Calculated properties

ωB97X-D3(BJ) predicts that gaseous NOI⁺ (doublet, cation of: iodooxonitrogen) has a harmonic wavenumber of normal mode 1 of 3 in order of increasing frequency of 156 cm⁻¹, a harmonic wavenumber of normal mode 2 of 3 in order of increasing frequency of 360 cm⁻¹ and a harmonic wavenumber of normal mode 3 of 3 in order of increasing frequency of 2227 cm⁻¹.